With Boltzmann equation in PET-MAD, on a structure that the potential relaxed and DFT didn't, we obtain for BaAlAcO4 (P212121) (temperature: 600) a mean lattice thermal conductivity at 600 K by the Boltzmann equation in a learned potential of 1.21 W/(m K), a lattice thermal conductivity in its best direction at 600 K by the Boltzmann equation in a learned potential of 1.31 W/(m K), a lattice thermal conductivity in its worst direction at 600 K by the Boltzmann equation in a learned potential of 1.10 W/(m K), a ratio of the best direction's lattice thermal conductivity to the worst's at 600 K by the Boltzmann equation in a learned potential of 1.19, a mean lattice thermal conductivity with one isotope of each element at 600 K by the Boltzmann equation in a learned potential of 1.21 W/(m K) and a mean width of the phonons, as a share of their frequency, at 600 K by the Boltzmann equation in a learned potential of 6.57 %. With Boltzmann equation in PET-OMat, on a structure that the potential relaxed and DFT didn't, we obtain for CrFe3Si4 (R3) (temperature: 600) (remark: without scattering by electrons or spins; metallic, and in good metals electrons carry most of the heat; the lattice part leaves out scattering by electrons, so may be too high) a mean lattice thermal conductivity at 600 K by the Boltzmann equation in a learned potential of 6.26 W/(m K), a lattice thermal conductivity in its best direction at 600 K by the Boltzmann equation in a learned potential of 6.32 W/(m K), a lattice thermal conductivity in its worst direction at 600 K by the Boltzmann equation in a learned potential of 6.23 W/(m K), a ratio of the best direction's lattice thermal conductivity to the worst's at 600 K by the Boltzmann equation in a learned potential of 1.01, a mean lattice thermal conductivity with one isotope of each element at 600 K by the Boltzmann equation in a learned potential of 6.29 W/(m K) and a lattice thermal conductivity along a at 600 K by the Boltzmann equation in a learned potential of 6.23 W/(m K).